1. monoclinic PdIn₈Sn₂ (#12): r²SCAN spectral width of the indefinite-permittivity range 0.00 eV, average interband ε₂ between 800 and 2500 nm 78
2. Sc2Pt2In3Al (Cm): r²SCAN spectral width of the indefinite-permittivity range 0.00 eV, average interband ε₂ between 800 and 2500 nm 30
3. orthorhombic CaAuZn (#44): r²SCAN spectral width of the indefinite-permittivity range 0.00 eV, average interband ε₂ between 800 and 2500 nm 30
4. orthorhombic Mg₂Rh₃Si (#65): r²SCAN spectral width of the indefinite-permittivity range 0.00 eV, average interband ε₂ between 800 and 2500 nm 26
5. monoclinic AlSn₄ (#13): r²SCAN spectral width of the indefinite-permittivity range 0.00 eV, average interband ε₂ between 800 and 2500 nm 94
6. Ta4RhPt3 (C2/m): r²SCAN spectral width of the indefinite-permittivity range 0.00 eV, average interband ε₂ between 800 and 2500 nm 21
7. orthorhombic MgCuIn₂ (#63): r²SCAN spectral width of the indefinite-permittivity range 0.00 eV, average interband ε₂ between 800 and 2500 nm 45
8. tetragonal BaNi₂Al₂ (#129): r²SCAN spectral width of the indefinite-permittivity range 0.00 eV, average interband ε₂ between 800 and 2500 nm 33
9. Mg3IrCu2In3 (P-62m): r²SCAN spectral width of the indefinite-permittivity range 0.00 eV, average interband ε₂ between 800 and 2500 nm 62
10. YPdSi2 (Cmcm): r²SCAN spectral width of the indefinite-permittivity range 0.00 eV, average interband ε₂ between 800 and 2500 nm 27
11. Zr6AlTe2 (P-62m): r²SCAN spectral width of the indefinite-permittivity range 0.00 eV, average interband ε₂ between 800 and 2500 nm 39
12. La8PtAu2 (C2/m): r²SCAN spectral width of the indefinite-permittivity range 0.00 eV, average interband ε₂ between 800 and 2500 nm 53
13. tetragonal ordered Hf₀.₅Zr₄.₅Sn (#123): r²SCAN spectral width of the indefinite-permittivity range 0.00 eV, average interband ε₂ between 800 and 2500 nm 54
14. tetragonal Y₅Au₂Sn (#140): r²SCAN spectral width of the indefinite-permittivity range 0.00 eV, average interband ε₂ between 800 and 2500 nm 33
15. La2Pd4In3 (Cmce): r²SCAN spectral width of the indefinite-permittivity range 0.00 eV, average interband ε₂ between 800 and 2500 nm 40
16. monoclinic CuPdTe₄ (#10): r2SCAN+rVV10 spectral width of the indefinite-permittivity range 0.00 eV, average interband ε₂ between 800 and 2500 nm 35
17. orthorhombic LaAu₃Ga₃ (#59): r²SCAN spectral width of the indefinite-permittivity range 0.00 eV, average interband ε₂ between 800 and 2500 nm 47
18. orthorhombic RhInSn₂ (#63): r²SCAN spectral width of the indefinite-permittivity range 0.00 eV, average interband ε₂ between 800 and 2500 nm 38
19. Sr3Pd2Zn9 (Immm): r²SCAN spectral width of the indefinite-permittivity range 0.00 eV, average interband ε₂ between 800 and 2500 nm 43
20. NiRhB (Fdd2): r²SCAN spectral width of the indefinite-permittivity range 0.00 eV, average interband ε₂ between 800 and 2500 nm 43
21. tetragonal LaCu₂Sb₂O₄Se₂ (#139): r2SCAN+rVV10 spectral width of the indefinite-permittivity range 0.49 eV, average interband ε₂ between 800 and 2500 nm 5.8
22. hexagonal Ca₂Zn₆Si₃ (#189): r²SCAN spectral width of the indefinite-permittivity range 0.11 eV, average interband ε₂ between 800 and 2500 nm 16
23. rhombohedral La₈Ir₃PdAu₄ (#166): r²SCAN spectral width of the indefinite-permittivity range 0.00 eV, average interband ε₂ between 800 and 2500 nm 26
24. ZrAu4Zn3 (R-3m): r²SCAN spectral width of the indefinite-permittivity range 0.00 eV, average interband ε₂ between 800 and 2500 nm 46
25. Pd12SnSb3 (P4/mmm): r²SCAN spectral width of the indefinite-permittivity range 0.00 eV, average interband ε₂ between 800 and 2500 nm 27
26. orthorhombic Mg₃In₂Ga (#65): r²SCAN spectral width of the indefinite-permittivity range 0.07 eV, average interband ε₂ between 800 and 2500 nm 20
27. monoclinic Zn₇Al₅ (#12): r²SCAN spectral width of the indefinite-permittivity range 0.00 eV, average interband ε₂ between 800 and 2500 nm 102
28. rhombohedral CuAgGa₂ (#160): r²SCAN spectral width of the indefinite-permittivity range 0.00 eV, average interband ε₂ between 800 and 2500 nm 51
29. tetragonal Ca₂Rh₅Ga₂Sn (#127): r²SCAN spectral width of the indefinite-permittivity range 0.00 eV, average interband ε₂ between 800 and 2500 nm 27
30. BaSr2Ni (Cmcm): r2SCAN+rVV10 spectral width of the indefinite-permittivity range 0.00 eV, average interband ε₂ between 800 and 2500 nm 29
31. tetragonal Sc₃Ga₂ (#140): r²SCAN spectral width of the indefinite-permittivity range 0.00 eV, average interband ε₂ between 800 and 2500 nm 35
32. Ca2Ir4GaSi3 (P-4m2): r²SCAN spectral width of the indefinite-permittivity range 0.00 eV, average interband ε₂ between 800 and 2500 nm 37